[r2SCAN meta-GGA] CaAuLi₃ (I4mm, tetragonal) (remark: doubtful: two programs disagree under PBEsol): volume per atom = 23 A^3/atom